DFT results

Within r2SCAN+SOC, Ti2Ni3Si4 (P-3m1, no. 164) is found to have a D(E) averaged from about 0.4 eV below to about 0.4 eV above EF of 0.380 states/eV per atom.

Within MACE-MPA-0 (machine-learned potential), a neutral vacancy on the selenium sublattice (VSe) in ordered CdS0.75Se0.25 (Pm, no. 6) (32-atom cell, chemical potentials of the pure elements) is found to have a formation enthalpy of 2.45 eV.

A (100) film of RbCuF3 (about 12 Å thick) was studied in DFT-LDA, where its D(E) averaged from about 0.2 eV below to about 0.2 eV above EF equals 0.250 states/eV per atom.

A neutral Bi vacancy in In3BiTe4 (I4/mmm) (32-atom cell) was studied in r2SCAN meta-GGA, where its D(E) averaged from about 0.4 eV below to about 0.4 eV above EF equals 0.453 states/eV per atom.

The (010) surface of V3Cr (Immm, no. 71) (4.1-Å-thick slab) was studied in vdW-DF-cx, where its D(E) averaged from about 0.2 eV below to about 0.2 eV above EF equals 1.582 states/eV per atom.

Within r2SCAN meta-GGA, the (100) surface of BeHgS2 (Pna21, no. 33) (16.0-Å-thick slab) is found to have an ionization potential of 6.28 eV.

Bi substituting for Se (site 2 of 5) in Ti2Sn3Se10 (P-1) (1 in 20) was studied in MS-PBEl, where its D(E) averaged from about 0.4 eV below to about 0.4 eV above EF equals 0.239 states/eV per atom.

Li2Mg2BiAs (P-4m2, no. 115) was studied in PET-OMAD-S (machine-learned potential), where its Hill-averaged shear modulus GH equals 27.17 GPa, its modulus of elasticity (Hill average) equals 65.76 GPa, its mixing energy relative to LiMgAs and LiMgBi in the F-43m structure equals 25.53 meV/atom, its Voigt-Reuss-Hill Poisson ratio ν_VRH equals 0.210, its vL (polycrystal) equals 4.157 km/s and its transverse elastic wave velocity in the polycrystal equals 2.519 km/s.